First-principles data

gaseous NC4H8, name: the neutral radical of the pyrrolidino ligand; r²SCAN-D4//ωB97X-D3(BJ) (remark: this method's mean absolute error is over its lab check's limit); electron affinity (adiabatic): 0.45 eV